{"compound": "Pd3Ag", "space_group": "Pm-3m", "system": "-0.75% biaxial strain in the (001) plane", "method": "DFT-LDA", "remark": "doubtful", "average Fermi velocity [10⁵ m/s]": 3.036}
{"compound": "ordered AlP0.75As0.25", "space_group": "R-3m, rhombohedral", "method": "r2SCAN+rVV10", "formation enthalpy [eV per atom]": -0.4}
{"compound": "ZrAuCuIn", "space_group": "F-43m", "method": "hybrid DFT (HSE06)", "remark": "without LO-TO splitting", "top zone-centre optical mode [cm-1]": 162}
{"compound": "TaPt2S3Te3", "space_group": "Cm", "method": "r2SCAN+D3(BJ)", "density of electronic states g(E) within roughly 0.4 eV on either side of the Fermi level [states/eV per atom]": 0.423, "largest normal-mode wavenumber at the simulation cell's Brillouin-zone center [cm-1]": 383.9}
{"compound": "sodalite-type Mg4P6N12S", "method": "DFT (PBEsol)", "formation enthalpy [eV per atom]": -0.9}
{"compound": "La-Ni-Au compound La3Ni2Au2", "space_group": "C2/m, monoclinic", "method": "r2SCAN-L", "density of electronic states g(E) within roughly 0.4 eV on either side of the Fermi level [states/eV per atom]": 0.751}
{"compound": "Ge3CO8", "space_group": "P1, triclinic", "system": "constrained to the Si3CO8 lattice", "method": "PBEsol+U", "calculated energy band gap [eV]": 3.8}
{"compound": "TiIrRhIn", "space_group": "I-4m2", "system": "-1% biaxial strain in the (001) plane", "method": "PET-OMAD-S (machine-learned potential)", "lowest q = 0 optical phonon frequency ν_opt (minus sign if imaginary) [cm-1]": 139.2}
{"compound": "Zr-Ru-Cu compound Zr4RuCu", "space_group": "Cmmm, orthorhombic", "system": "(100) plane strained biaxially by +0.5%", "method": "hybrid DFT (HSE06)", "calculated energy band gap [eV]": 0.0}
{"compound": "Hf2PbC", "space_group": "P63/mmc", "system": "-1.5% biaxial strain in the (0001) plane", "method": "DFT (r2SCAN)", "V/N [Å^3/atom]": 18}
{"compound": "NaScSe2", "space_group": "I-42d", "method": "DD-r2SCANH", "calculated energy band gap [eV]": 4.4}
{"compound": "Y2TeSeH2", "space_group": "P-6m2, hexagonal", "method": "hybrid DFT (HSE06)", "calculated direct band gap [eV]": 2.269}